DFT results

When the SiF3I adsorbate on the Si termination of hexagonal MoSi2(10-11) is calculated with rev-vdW-DF2 (remark: this method missed its lab check on binding energies), the ΔG of adsorption at 200 °C and a pressure of 10 Pa, harmonic adsorbate model is 0.87 eV, the ΔG of adsorption at 300 °C and a pressure of 10 Pa, harmonic adsorbate model is 1.11 eV and the ΔG of adsorption at 400 °C and a pressure of 10 Pa, harmonic adsorbate model is 1.35 eV.